Formula & Space group & Theory & Remark & Formation energy [eV per atom] \\
\hline
Ga₅C₃N & P6₃mc & PET-MAD-S 1.6 (machine-learned potential) & - & 0.20 \\
ordered Co₂Ga₀.₅Al₀.₅Sn & Pmmm & DFT-r2SCAN & - & -0.03 \\
HfW2S2Se4 & P3m1 & DFT (LDA) & doubtful: it includes the strain energy of another functional's geometry & -0.73 \\
Ca2Au3Si & Pmm2 & LAK & doubtful: it includes the strain energy of another functional's geometry & -0.66 \\
Cu₂PdPt & Fm3̄m & MACE-MPA-0 (machine-learned potential) & - & -0.13 \\
ordered Hf₀.₂₅Zr₀.₇₅B & Cm & SG4 & - & -0.76 \\
AlGa₂IrSc₃Ge₂ & Amm2 & DFT-PBEsol & - & -0.86 \\
Pb₂Cu₂ScCa & P3̄m1 & mBEEF & - & -0.44 \\
GaIn₅Sb₆ & C222 & DFT-r2SCAN & - & -0.24 \\
IrKTe₂ & P6₃/mmc & SCAN & doubtful: it includes the strain energy of another functional's geometry & -0.65 \\
HgCdMgTe₃ & Cm & DFT-r2SCAN & - & -0.60 \\
TlKRb₂I₄ & P2/m & revTPSS & doubtful: it includes the strain energy of another functional's geometry & -1.40 \\
PdRhTi₄ & P4/mmm & OFR2 & - & -0.54 \\
VNbZrN₃ & P6₃22 & DFT-PBEsol & - & -1.22 \\
In₄PdNiCa₂ & Amm2 & DFT (LDA) & doubtful: it includes the strain energy of another functional's geometry & -0.54 \\
Nb₂TiYGe₂ & P4mm & DFT-PBEsol & - & -0.58 \\
Zn₃Cd₂MgS₆ & Pmm2 & DFT-PBEsol & - & -0.85 \\
ordered Hf₀.₂Zr₀.₈ & I4/m & DFT-r2SCAN & - & 0.06 \\
GaPS₂Se₂ & P1 & DFT (LDA) & doubtful: it includes the strain energy of another functional's geometry & -0.36 \\
LuBrI₂ & P2₁/m & DFT-PBEsol & - & -1.66 \\
ZnGa₆La & P4/mmm & DFT-r2SCAN & - & -0.37 \\
Sb4SSeTe4 & Pm & rVV10 & - & -0.16 \\
Sn₃Co₆MnZr₂ & Immm & PET-OMat-S (machine-learned potential) & - & -0.28 \\
NbBiPb₂O₆ & C2/m & DFT-HSE06 & - & -1.62 \\
YLiSe₂ & R3m & PET-OMat-S (machine-learned potential) & - & -1.66 \\
ordered In₀.₈Ga₀.₂P₀.₂Sb₀.₈ & R3m & optB86b-vdW & doubtful: it includes the strain energy of another functional's geometry & -0.06 \\
IrCoNb₂Zr₂Si₄ & C222 & BEEF-vdW & - & -0.49 \\
RhRu₇ & Fm3̄m & PET-OMat-S (machine-learned potential) & - & 0.10 \\
ordered In₀.₂Ga₀.₈P₀.₂As₀.₈ & Cm & optPBE-vdW & doubtful: it includes the strain energy of another functional's geometry & -0.31 \\
ordered MgS₀.₅Se₀.₂₅Te₀.₂₅ & Pm & AM05 & doubtful: it includes the strain energy of another functional's geometry & -1.14 \\
InGeTe₃ & R3̄ & PET-OMAD-S+D3(BJ) (machine-learned potential) & - & -0.14 \\
AuCuCa₂N & P4/mmm & SevenNet-l3i5 (machine-learned potential) & - & -0.62 \\